Simulation summary

Compound  Space group  Functional  Remark  Formation energy referenced to the R-3m phases of Li₄In₂GaAs and Li₄In₂AlAs [meV per atom]
monoclinic Li₈In₄AlGaAs₂  C2/m, no. 12  PBE+D3(BJ)  doubtful: it includes the strain energy of another functional's geometry  -0.024